Simulation summary

SiMe4 adsorbed on bare bixbyite In2O3(111), coverage 0.56 per nm², reacted: split into SiC3H9 (on O) and CH3 (on O), 1 Si-C bond opened by rev-vdW-DF2//r2SCAN+rVV10 (remark: not checked against measurements; electrons probably enter the slab's conduction band, so it's sensitive to the cell and method; other products may be lower) => reactive adsorption energy from the gas (negative if exothermic) -0.90 eV
InMe3 adsorbed on GaN(10-10), with one OH on each top Ga and one H on each top N, coverage 1.01 per nm², reacted: split into InC2H7O (with OH from the surface, on O) and CH3 (on Ga), 1 In-C bond opened by r2SCAN+rVV10 (remark: not checked against measurements; other products may be lower) => reactive adsorption energy from the gas (negative if exothermic) -1.40 eV
MoCl₅ on hydroxyl-covered wurtzite ZnO(0001), bridging OH density 5.6 nm⁻², coverage 0.92 per nm², reacted: split into MoCl4 (on O and Zn) and Cl (on Zn), 1 Mo-Cl bond opened by HSE06-D3//r2SCAN+rVV10 (remark: not checked against measurements; the slab has an unscreened polarization field; other products may be lower) => reactive adsorption energy from the gas (negative if exothermic) -5.77 eV
CF₂(ads) on bare monoclinic-phase ZrO₂(001), coverage 0.93 per nm², reacted: split into CF (on O and Zr) and F (on Zr), 1 C-F bond opened by ωB97M-V//r2SCAN+rVV10 (remark: not checked against measurements; the surface is metastable, as it has a lower form; other products may be lower) => reactive adsorption energy from the gas (negative if exothermic) -4.42 eV
SiMe3Cl adsorbed on fluorinated anatase TiO2(001), with 4.7 terminal F per nm², coverage 0.78 per nm², reacted: split into SiC3H9 (on F) and Cl (on Ti), 1 Si-Cl bond opened by r2SCAN+rVV10 (remark: not checked against measurements; the real surface's reconstruction is left out; other products may be lower) => reactive adsorption energy from the gas (negative if exothermic) -0.95 eV
Pt(MeCp)Me3 adsorbed on bare β-Si3N4(0001), coverage 0.67 per nm², reacted: split into PtC9H15 (on N and Si) and H (on N), 3 Pt-C and 1 C-H bonds opened by rev-vdW-DF2//r2SCAN+rVV10 (remark: not checked against measurements; the surface is metastable, as it has a lower form; other products may be lower) => reactive adsorption energy from the gas (negative if exothermic) -6.81 eV
CF₂ on the pristine SrO-terminated (001) surface of tetragonal SrTiO₃, coverage 0.83 per nm², reacted: split into CO (with O from the surface, on Sr), F (on Sr and Ti) and F (on Sr), 2 C-F bonds opened by HSE06-D3//r2SCAN+rVV10 (remark: not checked against measurements; the real surface's reconstruction is left out; other products may be lower) => reactive adsorption energy from the gas (negative if exothermic) -4.84 eV
MgCp2 adsorbed on bare TiN(111), ending in Ti, coverage 1.08 per nm², reacted: split into MgC10H6 (on Ti) and 4 × H (on Ti), 1 Mg-C and 4 C-H bonds opened by vdW-DF2 (remark: the same calculation in r2SCAN+rVV10 missed its lab check; other products may be lower) => reactive adsorption energy from the gas (negative if exothermic) -7.45 eV
SiH2Cl2 adsorbed on bare Ge(111), with adatoms and rest atoms (2×2), coverage 0.60 per nm², reacted: split into SiH2Cl (on Ge) and Cl (on Ge), 1 Si-Cl bond opened by ωB97M-V//r2SCAN+rVV10 (remark: the same calculation in r2SCAN+rVV10 missed its lab check; other products may be lower) => reactive adsorption energy from the gas (negative if exothermic) -1.57 eV
MoCl5 adsorbed on bare rutile SnO2(110), coverage 0.78 per nm², reacted: split into MoCl3 (on O and Sn) and 2 × Cl (on Sn), 2 Mo-Cl bonds opened by RPBE-D3//r2SCAN+rVV10 (remark: not checked against measurements; depends on the slab's thickness; other products may be lower) => reactive adsorption energy from the gas (negative if exothermic) -2.95 eV
atomic N adsorbed on OCH₃-terminated α-cristobalite SiO₂(101) at 4.9 OCH₃ per nm², coverage 0.61 per nm², reacted: NH2 (with H2 from the surface, on C) by HSE06-D3//r2SCAN+rVV10 (remark: not checked against measurements; other products may be lower) => reactive adsorption energy from the gas (negative if exothermic) -3.46 eV
NF₃ adsorbate on a hydroxylated monoclinic HfO₂(001) surface with a bridging OH coverage of 7.6 per nm², coverage 0.95 per nm², reacted: split into NO (with O from the surface, on O) and 3 × F (on Hf), 3 F-N bonds opened by rev-vdW-DF2//r2SCAN+rVV10 (remark: not checked against measurements; other products may be lower) => reactive adsorption energy from the gas (negative if exothermic) -5.31 eV